DFT results

With HSE06 on r2SCAN geometries, we obtain for the metal with the most spin at an O vacancy (charge +1) in amorphous In-Ga-Zn oxide (In:Ga:Zn = 1:3:6) (remark: not checked against measurements; a learned potential made the glass; this method's Ga and In couplings were 30 to 70% too small in two measured radicals; the isotropic part lacks core polarization; such forms are almost never the stable ones; some sites may ionize in a larger cell) an isotropic ⁶⁹Ga hyperfine coupling (mean over 24 sites where that is Ga) of 1734 MHz, an isotropic ⁶⁹Ga hyperfine coupling (lowest of 24 sites where that is Ga) of 579 MHz, an isotropic ⁶⁹Ga hyperfine coupling (highest of 24 sites where that is Ga) of 3423 MHz and a scatter (1σ) of the isotropic ⁶⁹Ga hyperfine coupling (over 24 sites where that is Ga) of 815 MHz.